Computed values

Compound, Case, Theory, Remark, Result
pseudomorphic cobalt on zinc (0001), -, RPBE, the same calculation in r2SCAN+rVV10 missed its lab check on wetting, "film growth energy per atom for ML 1 with unstrained bulk metal as the reference (negative sign = wetting) 0.90 eV; formation energy per atom of monolayer 2 relative to the unstrained bulk metal -0.08 eV; formation energy per atom of monolayer 3 relative to the unstrained bulk metal 0.15 eV; formation energy of the first monolayer per unit area, from the bulk metal and the bare substrate 2.31 J/m2; E_b per atom at 1 ML vs. free atoms (positive = bound) 3.46 eV; E_buried − E_overlayer per film atom, for the first monolayer under the top substrate layer -0.64 eV"
glassy SrTiO3, "reaction Ti-O + H2O → Ti-OH + H-O of one molecule with one Ti-O bond, at one 1.96 Å bond picked for a low product, with the attacked Ti bonded to 5 O, and the leaving O to 2 Ti and 1 Sr at angles of 103° and 121° to the bond", PBE0-D3(BJ) on r2SCAN+rVV10 geometries, not checked against measurements; a learned potential made the glass; other bonds change too; the search is unsure in glasses with a metal, initial-state energy (molecule next to the bond) referenced to the free gas and the bare glass -0.02 eV
NaCl-type AlN with Yb substituting 16.7% of the cations, "stress-free, one quasi-random Al40Yb8N48 cell", HSE06 on r2SCAN+rVV10 geometries, this method missed its lab check; 4f levels left out, calculated E_gap (counting any defect levels) 3.34 eV
amorphous InGaZnO4, "O atom (bonded to 3 In and 1 Zn; 3.35 Å from the defect) at interstitial H (charge -1; as H on metal; nearest metals Zn at 1.6 Å, Zn at 1.7 Å, Zn at 3.0 Å, Ga at 3.1 Å and Zn at 3.2 Å)", LAK on r2SCAN geometries, such values missed their lab check; a learned potential made the glass; usually not the lowest form at this charge, electric quadrupole coupling constant C_Q of the O-17 nucleus 2.51 MHz